First-principles data

At the LDA (VWN) level, AuBiH4 (Cmmm) shows a N(E) within ~0.2 eV of E_F of 0.241 states/eV per atom.
At the r2SCAN+D3(BJ) level, AuO2F6 (P-1) (remark: doubtful: the average over energy may be far from the value at the Fermi level itself, and can even change the other way) shows a N(E) within ~0.2 eV of E_F of 0.703 states/eV per atom.